Simulation summary

r2SCAN predicts that the neutral point defect Hᵢ in orthorhombic intermetallic TiNb₂WAl₁₂ in Cmm2, orthorhombic (calculated in a cell of 48 atoms) has a max. displacement of host atoms of 0.060 Å.
r2SCAN predicts that the neutral point defect Wᵢ in tetragonal Cs₂WClBr₅ in I4mm, tetragonal (calculated in a cell of 36 atoms) has a max. displacement of host atoms of 1.081 Å.
r2SCAN gives the neutral point defect Tlᵢ in orthorhombic silver thallium sulfide (AgTlS) in Pnma, orthorhombic (calculated in a cell of 24 atoms) a max. displacement of host atoms of 2.760 Å.
r²SCAN+rVV10 predicts that a neutral V interstitial in Mo2VSe6 in Cm (27-atom cell) has a max. displacement of host atoms of 0.061 Å.
HSE06 predicts that the neutral point defect V_Se in triclinic K₂PbSSe in P-1, triclinic (calculated in a cell of 30 atoms) has a max. displacement of host atoms of 0.327 Å.
r2SCAN gives the neutral point defect Hᵢ in tetragonal intermetallic Pt₂NiZn in P4/mmm, tetragonal (calculated in a cell of 32 atoms) a max. displacement of host atoms of 0.120 Å.
r2SCAN gives a neutral N interstitial in CsTe2O6 in Fd-3m (36-atom cell) a max. displacement of host atoms of 1.609 Å.
r2SCAN predicts that the neutral point defect Snᵢ in orthorhombic intermetallic Mg₁₄NiSn in Amm2, orthorhombic (calculated in a cell of 32 atoms) has a max. displacement of host atoms of 2.569 Å.
r2SCAN predicts that the neutral point defect Caᵢ in tetragonal calcium rhodium aluminum silicide (Ca₂Rh₃AlSi₄) in P-4m2, tetragonal (calculated in a cell of 30 atoms) has a max. displacement of host atoms of 1.230 Å.
HSE06 gives the neutral point defect Se_Te in orthorhombic SrLaAgSeTe₂ in Cmcm, orthorhombic (calculated in a cell of 36 atoms) a max. displacement of host atoms of 0.103 Å.
r2SCAN predicts that the neutral point defect Asᵢ in rhombohedral La₈AsTe₄S₃ in R-3m, rhombohedral (calculated in a cell of 32 atoms) has a max. displacement of host atoms of 0.354 Å.
r²SCAN+rVV10 gives the neutral point defect Teᵢ in triclinic ordered ReSe₀.₅Te₁.₅ in P-1, triclinic (calculated in a cell of 36 atoms) a max. displacement of host atoms of 0.399 Å.
r2SCAN predicts that the neutral point defect Sᵢ in monoclinic Sc₄PSe₂S in P2/m, monoclinic (calculated in a cell of 32 atoms) has a max. displacement of host atoms of 0.478 Å.
PBEsol gives a neutral As interstitial in UNiAs2 in P4/nmm (32-atom cell) a max. displacement of host atoms of 0.890 Å.
r²SCAN+D3(BJ) predicts that the neutral point defect Liᵢ in trigonal Pt₅S₃Se₆Te in P3m1, trigonal (calculated in a cell of 45 atoms) has a max. displacement of host atoms of 0.291 Å.
r2SCAN predicts that a neutral La vacancy (16-fold site) in La5Ru3Al2 in I213 (40-atom cell) has a max. displacement of host atoms of 0.193 Å.